PBEsol+SOC run on plutonium(III) oxysulfide (Pu2O2S) (P-3m1, #164), (11-20)-oriented surface, film thickness 7.6 Å finished: highest spin moment of any atom = 4.601 Bohr magnetons, largest orbital moment magnitude on any atom = 2.344 Bohr magnetons
HSE06 hybrid DFT run on SnIr6Sc5 (C2/m, #12), Ir(Sc)^0 defect (site 2 of 3), 24-site supercell finished: average DOS within approximately ±0.4 eV of the Fermi level = 0.324 states/eV per atom
HSE12s run on Ni3Rh2 (Immm, #71), (001)-oriented surface, film thickness 12.8 Å finished: theoretical band gap = 0.00 eV
vdW-DF3-opt2 run on Mg3Y (Pm-3m) (remark: doubtful) finished: average DOS within approximately ±0.4 eV of the Fermi level = 0.816 states/eV per atom
DFT (PBEsol) run on AgRhTi4 (P4/mmm, #123) finished: stiffness matrix element C33 = 174.8 GPa, stiffness matrix element C44 = 89.42 GPa, Poisson's ratio (Hill) = 0.304, longitudinal sound velocity v_l (polycrystalline) = 5.764 km s⁻¹, speed of sound (shear waves, polycrystal) = 3.059 km s⁻¹, Debye temperature from elastic constants = 405.4 K
DFT (PBEsol) run on GaInNAs (P3m1, #156), (11-20)-oriented surface, film thickness 3.8 Å finished: ionization potential (IP) = 5.37 eV
PET-OMat-S (machine-learned potential) run on rock-salt SnAs (Fm-3m), neutral As vacancy, 32-atom cell, Sn-rich finished: E_f = 0.75 eV
r2SCAN meta-GGA run on SiGe (P1, #1), V(Si)^0 defect (site 1 of 7), 28-site supercell (remark: doubtful: a label or description may not fit the structure that was computed) finished: mean radial displacement of the defect's first coordination shell (positive outward) = -0.555 Å
TM run on RhIr2Mo (Cmcm, #63) finished: average DOS within approximately ±0.4 eV of the Fermi level = 0.698 states/eV per atom
HSE06+D3 run on ZrHfSSe3 (Cm, #8) finished: atomic volume = 25.1 Å³/atom
HSE06 hybrid DFT run on Au4Ba3 (R-3, #148) finished: average DOS within approximately ±0.4 eV of the Fermi level = 0.493 states/eV per atom
DFT (PBEsol) run on Cu2RhFe (I-4m2, #119) finished: ΔE_f = 0.05 eV/atom